Simulation summary

Crystal  Space group  Case  Theory  Distance from the Li atom to its nearest neighbour, As (charge 0) [Å]  Displacement of the Li atom from the lattice site (charge 0) [Å]  Distance from the Li atom to its nearest neighbour, As (charge -1) [Å]  Displacement of the Li atom from the lattice site (charge -1) [Å]  Distance from the Li atom to its nearest neighbour, As (charge -2) [Å]  Displacement of the Li atom from the lattice site (charge -2) [Å]
InAl3As4  P-43m, no. 215  Li_{Al}, ordered alloy  DD-RSH-CAM  2.51  0.01  2.44  0.07  2.47  0.01